Calculated properties

When Ge on Ga's site next to interstitial N in wurtzite GaN (P63mc) (charge +1, C1 but nearly Cs symmetry, local vibrational mode: the 2nd highest of 4, an asymmetric Ge-N-Ga stretch) is calculated with r²SCAN, the isotope shift of the harmonic wavenumber (¹⁵N in place of ¹⁴N at the defect's N) is -21.0 cm-1.

When C on S's site next to N on S's site in 2H-MoS2 (P63/mmc) (2H polytype, at the measured lattice, charge -1, C3v symmetry, local vibrational mode: the 3rd highest of 4, 2-fold degenerate) is calculated with r²SCAN, the isotope shift of the harmonic wavenumber (¹⁵N in place of ¹⁴N at the defect's N) is -19.8 cm-1.

When a B–Sc defect pair (B(Si)–Sc(Si)) in 4H-silicon carbide (P6₃mc) (4H polytype, charge -1, Cs symmetry, local vibrational mode: the 4th highest of 4, mostly of atoms other than the defect's B, in a phonon gap) is calculated with r²SCAN (remark: its lab check passed, but had no case like this), the isotope shift of the harmonic wavenumber (¹⁰B in place of ¹¹B at the defect's B) is 2.2 cm-1.

We ran r²SCAN on a B–F defect pair (B(Ge)–Fᵢ) in α-germanium (at the measured lattice, charge 0, Cs symmetry, local vibrational mode: the 4th highest of 4) and found that its isotope shift of the harmonic wavenumber (¹⁰B in place of ¹¹B at the defect's B) is 4.7 cm-1.

When Si on Y's site next to interstitial H in cubic Y2O3 (Ia-3) (charge +2, C1 symmetry, local vibrational mode: the 3rd highest of 7, a bend or wag of H across its bond to O) is calculated with r²SCAN, the isotope shift of the harmonic wavenumber (D in place of the defect's H) is -241.4 cm-1, the harmonic H/D wavenumber ratio (D in place of the defect's H) is 1.362 and the isotope shift of the harmonic wavenumber (¹⁸O in place of ¹⁶O at an O 0.99 Å from the defect's H) is -1.9 cm-1.

When a Li–Li defect pair (Li(Zn)–Liᵢ) in wurtzite zinc oxide (P6₃mc) (charge 0, Cs symmetry, local vibrational mode: the 2nd highest of 8, shared by the defect's Li and Li) is calculated with r²SCAN (remark: its lab check passed, but had no case like this; the structure may be metastable in r2SCAN), the isotope shift of the harmonic wavenumber (⁶Li in place of ⁷Li at both of the defect's Li) is 31.4 cm-1.

We ran r²SCAN on a N–Zn defect pair (N(As)–Zn(Ga)) in cubic gallium arsenide (charge -1, C3v symmetry, local vibrational mode: the 2nd highest of 2) and found that its isotope shift of the harmonic wavenumber (¹⁵N in place of ¹⁴N at the defect's N) is -13.4 cm-1.

When a N–Sn defect pair (N(O)–Sn(In)) in c-indium(III) oxide (charge +1, C1 symmetry, local vibrational mode: the only one) is calculated with r²SCAN (remark: its lab check passed, but had no case like this; may lie within the host's longitudinal optical band), the isotope shift of the harmonic wavenumber (¹⁵N in place of ¹⁴N at the defect's N) is -11.1 cm-1 and the isotope shift of the harmonic wavenumber (¹⁸O in place of ¹⁶O at a nearby O) is -5.0 cm-1.

We ran r²SCAN on an O–vacancy defect pair (O(As)–Vac(Al)) in zinc blende aluminum arsenide (F4̄3m) (charge 0, C3v symmetry, local vibrational mode: the 2nd highest of 5) (remark: the ground state's spin is unsure; may lie within the host's longitudinal optical band) and found that its isotope shift of the harmonic wavenumber (¹⁸O in place of ¹⁶O at the defect's O) is -3.5 cm-1.

When Si on Ga's site next to Si on Ga's site in zinc-blende GaP (F-43m) (charge 0, Cs symmetry, local vibrational mode: the 6th highest of 6, in a phonon gap) is calculated with r²SCAN (remark: its lab check passed, but had no case like this; the structure may be metastable in r2SCAN), the isotope shift of the harmonic wavenumber (³⁰Si in place of ²⁸Si at both of the defect's Si) is -1.4 cm-1.

We ran r²SCAN on a Ca–H defect pair (Ca(La)–Hᵢ) in rhombohedral LAO (R3̄c) (charge 0, C1 symmetry, local vibrational mode: the highest of 3, mainly a stretch of O-H) (remark: rough, as the stretch pulls hard on its neighbours) and found that its isotope shift of the harmonic wavenumber (D in place of the defect's H) is -870.9 cm-1, its harmonic H/D wavenumber ratio (D in place of the defect's H) is 1.372 and its isotope shift of the harmonic wavenumber (¹⁸O in place of ¹⁶O at an O 0.99 Å from the defect's H) is -10.8 cm-1.

We ran r²SCAN on a C–Si defect pair (C(O)–Si(Al)) in α-aluminum oxide (charge +2, C1 symmetry, local vibrational mode: the only one, shared by the defect's C and Si) (remark: its lab check passed, but had no case like this) and found that its isotope shift of the harmonic wavenumber (¹³C in place of ¹²C at the defect's C) is -23.2 cm-1 and its isotope shift of the harmonic wavenumber (³⁰Si in place of ²⁸Si at the defect's Si) is -5.2 cm-1.